First-principles data

aminated monoclinic HfO2(001) surface with 3.8 NH2 and 3.8 OH groups per nm² (all in bridging sites), HfCl4 adsorbed on a full inhibitor layer of aniline (bound by aniline + NH2* → C6H6N* + NH3; 3.8 per nm²), less one molecule per cell,, 1.06 nm² periodic slab model | optB88-vdW//r2SCAN+rVV10 (remark: not checked against measurements; the slab has a lower form) | molecular adsorption energy (negative if bound): -1.80 eV
TiN(111), with a full layer of O in the places of the next N, and H on one O in three, carrying the product of O-H* + Ru(dmbd)(CO)3 → O-Ru(CO)3(dmbd·H)*, reaction Ru(CO)3(dmbd·H)* + H2 → RuH(CO)3(dmbd·H)* + H* (with that H on an atom that held the fragment), 0.93 nm² periodic slab model | rev-vdW-DF2//r2SCAN+rVV10 (remark: not checked against measurements; includes a rearrangement of the surface) | activation barrier (from the adsorbed state): 0.26 eV
clean W(110) surface, reaction Hf(NMe2)4 → Hf(NMe2)3* + NMe2* (Hf(NMe2)4 = tetrakis(dimethylamido)hafnium) at a full inhibitor layer of imidazole (bound by imidazole → C3H3N2* + ½ H2; 6.1 per nm²), less one molecule per cell,, 1.48 nm² periodic slab model | rev-vdW-DF2//r2SCAN+rVV10 (remark: not checked against measurements; the inhibitors move aside, over an unknown barrier) | transition-state energy (relative to the separated reactants): 1.87 eV | activation barrier (from the adsorbed state): 2.89 eV | shift of the transition-state energy by the inhibitor (inhibited less uninhibited surface, each at its best site): 4.87 eV | reaction energy (from the separated reactants to the adsorbed products): 1.51 eV
clean Ru(0001) surface, reaction HfCp2Me2 → C12H15Hf* + H* (by C-H scission; HfCp2Me2 = bis(cyclopentadienyl)dimethylhafnium) at a full inhibitor layer of acetic acid (bound by AcOH → C2H3O2* + ½ H2; 7.6 per nm²), lateral cell area 1.57 nm², under 10 Pa of gas | transition-state theory on rev-vdW-DF2//r2SCAN+rVV10 (remark: not checked against measurements; a surface atom is drawn up, over an unknown barrier; from a constrained structure, not a true saddle; the final products' energy is unknown; the inhibitors move aside, over an unknown barrier; with estimated vibrations) | log10 of the net rate per site in s⁻¹, ignoring competing reactions (150 °C): -68.5 | log10 of the net rate per site in s⁻¹, ignoring competing reactions (250 °C): -56.1 | log10 of the net rate per site in s⁻¹, ignoring competing reactions (350 °C): -47.6